Task: estimate the PET-MAD-S 1.6 (machine-learned potential) result for a neutral vacancy on the N sublattice (next to 3 Ga and 1 In) in AlScGa3InN6 (space group R3, #146) (24-atom supercell, referenced to the pure elements).
Answer: formation energy 2.17 eV

Q: What does r2SCAN give for a (100)-oriented surface of CuYBC (space group P4/nmm, #129) (7.1 Å thin film)?
A: The density of states within about 0.2 eV of the Fermi level is 0.388 states/eV per atom.

Q: What does PBEsol give for a (010)-oriented surface of Ca-Mg-Au-Ga compound Ca2Mg3Au2Ga (space group Cm, #8) (6.5 Å thin film)?
A: The surface energy is 0.93 J/m².

Task: estimate the DSH result for a neutral vacancy on the Sb sublattice in Na2FrSbS4 (space group I-42m, #121) (32-atom supercell) (remark: doubtful).
Answer: calculated widest gap near the Fermi level 1.466 eV

Task: estimate the r2SCAN+rVV10 result for CuCa3N2S (space group P4/mmm, #123).
Answer: magnetic moment 0.14 μB per atom

Task: estimate the r2SCAN result for a (110)-oriented surface of Co-Ni compound Co4Ni3 (space group Immm, #71) (4.0 Å thin film).
Answer: surface energy 2.22 J/m²

Task: estimate the r2SCAN+D3(BJ) result for a neutral Sb vacancy (8-fold site) in Zr3Pt4Sb4 (space group I-42m) (33-atom cell) (remark: doubtful: the moment doesn't fit the electron count, so bands are partly filled on this k-mesh).
Answer: net spin moment of the cell 0.630 μB and largest spin moment on one atom 0.065 μB

Q: What does r2SCAN give for the Cs-K-Zn-Bi compound Cs2K2ZnBi2 (space group R-3m, #166)?
A: The elastic constant C44 is 3.65 GPa, the Poisson's ratio (Hill average) is 0.274, the longitudinal speed of sound in a polycrystal is 2.154 km/s, the transverse speed of sound in a polycrystal is 1.203 km/s and the elastic Debye temperature is 108.5 K.

Q: What does HSE06 give for a neutral O interstitial in CdTiTeO6 (space group P312) (27-atom cell, from the pure elements) (remark: doubtful: it includes the strain energy of another functional's geometry)?
A: The formation energy is 2.13 eV.

Q: What does HSE06 give for the (100) surface of SrGeOSe2 (space group P212121) (9.3 Å film)?
A: The calculated band gap is 2.84 eV.
When bulk SrGeOSe2 (orthorhombic, P212121) is measured, the band gap is 3.16 eV.

Q: What does r2SCAN give for a neutral vacancy on the Zr sublattice in Zr2AlC (zirconium aluminum carbide) (space group R-3m, #166) (28-atom supercell)?
A: The mean outward shift of the defect site's first shell of neighbours is 0.137 Å and the largest shift of a host atom is 0.138 Å.

Task: estimate the PBEsol result for the Np-Ni compound NpNi2 (space group C2/m, #12).
Answer: density of states within about 0.4 eV of the Fermi level 1.954 states/eV per atom and largest spin moment on one atom 2.958 μB

Q: What does r2SCAN give for InGaAl4As6 (indium gallium aluminum arsenide) (space group Pm, #6)?
A: The calculated widest gap near the Fermi level is 1.520 eV and the calculated gap between filled and empty levels is 1.520 eV.

Q: What does AM05 give for Sc5SiSeS3 (space group Cm, #8) (remark: doubtful: it includes the strain energy of another functional's geometry)?
A: The formation energy is -1.62 eV per atom.

Task: estimate the LDA result for a (11-20)-oriented surface of Rb3OI (space group P63/mmc, #194) (15.4 Å thin film).
Answer: electron affinity 1.61 eV

Task: estimate the PBEsol result for a (11-20)-oriented surface of SnGeSiO6 (space group P312, #149) (7.2 Å thin film) (remark: doubtful: this method may have relaxed the cell to another structure than the given one).
Answer: electron affinity 6.19 eV

Q: What does HSE06 give for Zn substituting for Al in Al6Ge5 (space group R-3c) (1 in 24) (remark: doubtful: it includes the strain energy of another functional's geometry)?
A: The substitution energy is 0.63 eV.

Task: estimate the SevenNet-0 (machine-learned potential) result for a (110)-oriented surface of Sc-Pd-Ni compound Sc5PdNi4 (space group P4/mmm, #123) (4.5 Å thin film).
Answer: surface energy 1.00 J/m²

Task: estimate the mBEEF result for Co3Ni2Si5 (cobalt nickel silicide) (space group P4/mmm, #123) (remark: doubtful: it includes the strain energy of another functional's geometry).
Answer: formation energy -0.32 eV per atom

Task: estimate the HSE06 result for Bi substituting for Si (site 1 of 3) in PtNi2Si3 (space group R3m) (1 in 12).
Answer: substitution energy 1.28 eV

Q: What does r2SCAN give for a (11-20)-oriented surface of Hf6CN2 (space group P-31m, #162) (5.6 Å thin film)?
A: The work function is 3.39 eV.

Task: estimate the r2SCAN+SOC result for the (100) surface of Hf4RhPd (space group Cmmm) (9.2 Å film) (remark: doubtful: it includes the strain energy of another functional's geometry).
Answer: surface energy 1.95 J/m²

Q: What does PBEsol give for Pd2AgY3Si2Ge (space group Amm2, #38)?
A: The formation energy is -0.89 eV per atom.

Q: What does PBEsol give for LaRu2AlO6 (space group Pmn21)?
A: The density of states within about 0.4 eV of the Fermi level is 0.610 states/eV per atom.

Task: estimate the AM05 result for Sb substituting for Si in Zr5Si3 (space group P-31m) (1 in 18) (remark: doubtful: it includes the strain energy of another functional's geometry).
Answer: substitution energy 0.46 eV

Task: estimate the PBEsol result for a neutral Ti-on-Nb antisite defect in TiHf2NbC4 (titanium hafnium niobium carbide) (space group R3m, #160) (32-atom supercell, referenced to the pure elements).
Answer: formation energy -0.42 eV

Task: estimate the PBEsol result for C15b Ni5Hf.
Answer: elastic constant C44 109.5 GPa, largest spin moment on one atom 0.123 μB, Poisson's ratio (Hill average) 0.295, longitudinal speed of sound in a polycrystal 5.649 km/s, transverse speed of sound in a polycrystal 3.045 km/s and elastic Debye temperature 443.1 K

Q: What does r2SCAN give for o-MAX AlMo2TiC2 (remark: doubtful: the average over energy may be far from the value at the Fermi level itself, and can even change the other way)?
A: The density of states within about 0.4 eV of the Fermi level is 0.429 states/eV per atom.

Q: What does BLYP give for Hf substituting for Al in inverse Heusler Mn2CoAl (space group F-43m) (1 in 8) (remark: doubtful: the moment doesn't fit the electron count, so bands are partly filled on this k-mesh)?
A: The calculated gap between filled and empty levels is 0.000 eV.

Task: estimate the r2SCAN result for a neutral vacancy on the Zr sublattice in Zr-Rh-Pd-Al compound ZrRhPdAl (space group I-4m2, #119) (32-atom supercell, referenced to the pure elements).
Answer: formation energy 2.59 eV

Q: What does r2SCAN give for N substituting for O in Hf6O (space group C2/m) (1 in 4)?
A: The substitution energy is 1.78 eV.

Q: What does HSE06 give for Rh-site Cu in Rh-Pd compound Rh2Pd13 (space group P-1, #2) (1/4 substitution) (remark: doubtful)?
A: The net spin moment of the cell is 15.69 μB and the largest spin moment on one atom is 1.637 μB.